Ru (P6₃/mmc), Mn_Ru–Mn_Ru defect pair, 96-site cell, d = 3.78 Å (sites 3.79 Å apart), 4 host neighbours in common, FM-aligned moments by RPBE on rescaled r²SCAN geometries (remark: the same calculation in r2SCAN missed its lab check on indium's pairs in Cu and Ag; the functionals find different magnetic states) -> binding energy of the complex (positive if association is favoured) 0.004 eV
Mo (Im3̄m), B-H interstitial pair, pair at 1.91 Å in a cell of 108 lattice sites, bridged by 3 host atoms, 6 Mo in the first shell of B, 4 in that of H by PBEsol on rescaled r²SCAN geometries (remark: not checked against measurements) -> binding energy of the complex (positive if association is favoured) -0.115 eV
one N atom on freestanding graphene perforated by a six-carbon, single-hexagon pore by RPBE-D3(0) on r²SCAN+rVV10 geometries (remark: barely checked against measurements) -> Eb (most stable site, vs. free atom, positive when bound) 7.28 eV, deepest-site energy with respect to half a N₂ molecule -2.25 eV, change in adsorption energy from the pristine sheet to the deepest site, negative if more strongly bound -6.63 eV
Co (Fm-3m), H-O pair (interstitial H and interstitial O), 108-site supercell, 4.31 Å apart, sharing no host neighbours, H beside 6 Co, O beside 6 Co by r2SCAN (remark: not checked against measurements; r2SCAN overstates cobalt's moment) -> binding energy of the complex (positive if association is favoured) -0.001 eV
Cu (Fm3̄m), Mo_Cu–Mo_Cu defect pair, 108-site cell, d_pair = 2.37 Å, site-to-site distance 2.53 Å, 4 host neighbors in common by r2SCAN (remark: this method missed its lab check on indium's pairs in Cu and Ag; the interaction reaches far, so further shells and periodic images may matter) -> binding energy of the complex (positive if association is favoured) 1.133 eV
Al (Fm-3m), Ta-O pair (Ta on Al's site and interstitial O), 108-site supercell by PBEsol on rescaled r²SCAN geometries (remark: not checked against measurements; the interaction reaches far, so further shells and periodic images may matter) -> maximum binding energy among the configurations examined (attraction positive) 0.088 eV
one Hf atom on free-standing monolayer 1T-HfS2 with two S vacancies, one in each face and as close as they can be by HSE06+rVV10 on r²SCAN+rVV10 geometries (remark: the same calculation in r2SCAN+rVV10 missed its lab check; a site away from the opening is lower) -> Eb at the lowest-energy site, relative to the free atom (positive = bound) 5.81 eV, relative energy of the deepest site (zero: adatom on pristine sheet) -1.13 eV
one Hf atom on free-standing monolayer GaSe with one Se vacancy in the upper face by RPBE on r²SCAN+rVV10 geometries (remark: the same calculation in r2SCAN+rVV10 missed its lab check; a lower state that displaces an atom of the sheet isn't counted) -> Eb at the lowest-energy site, relative to the free atom (positive = bound) 3.93 eV, relative energy of the deepest site (zero: adatom on pristine sheet) -3.46 eV
NiSi (Pnma), interstitial hydrogen paired with off-centre substitutional oxygen on the nickel site, MnP-structured host, 96-site supercell, separation 2.68 Å, disjoint first-neighbour shells, local environment of H: 3 Ni, 1 Si and of O: 3 Si by RPBE on rescaled r²SCAN geometries (remark: not checked against measurements; may include binding to the vacancy beside O) -> binding energy of the complex (positive if association is favoured) 0.025 eV
Ca adatom on freestanding 1H-MoS₂ (monolayer) with one Mo atom substituted by Nb by r²SCAN+rVV10 (remark: this method missed its lab check) -> Eb at the lowest-energy site, relative to the free atom (positive = bound) 3.62 eV, transition-state energy relative to the isolated atom, for passage through the sheet 4.29 eV, energy relative to bulk Ca at its deepest site -1.38 eV, ΔETS for passing through the sheet (ref. bulk Ca) 6.53 eV, relative energy of the deepest site (zero: adatom on pristine sheet) -1.85 eV, energy change from an adatom on the pristine sheet to the transition state for crossing the sheet 6.05 eV
Rh (Fm3̄m), Cu_Rh-C_i pair, supercell, N_sites = 108 by r2SCAN (remark: not checked against measurements) -> maximum binding energy among the configurations examined (attraction positive) 0.150 eV
Nb (Im3̄m), H-N interstitial pair, supercell, N_sites = 108 by PBEsol on rescaled r²SCAN geometries (remark: not checked against measurements; the interaction reaches far, so further shells and periodic images may matter) -> maximum binding energy among the configurations examined (attraction positive) 0.083 eV
AlNi (Pm3̄m), complex of substitutional Cu_Ni with off-centre O_Ni, CsCl type, 108-site supercell, r = 2.06 Å (lattice-site distance 2.86 Å), 4 common host neighbours, O has 4 Al nearest neighbours by PBEsol on rescaled r²SCAN geometries (remark: not checked against measurements; may include binding to the vacancy beside O) -> binding energy of the complex (positive if association is favoured) 0.024 eV
one N guest atom on free-standing monolayer 1H-WS₂ with a top-and-bottom pair of V_S (closest possible) by RPBE-D3(0) on r²SCAN+rVV10 geometries (remark: barely checked against measurements) -> Eb (most stable site, vs. free atom, positive when bound) 6.20 eV, deepest-site energy with respect to half a N₂ molecule -1.17 eV, change in adsorption energy from the pristine sheet to the deepest site, negative if more strongly bound -4.96 eV